r2SCAN predicts that In6GaAs6Sb (space group R3m) has a formation energy from the elements of -0.3 eV/atom.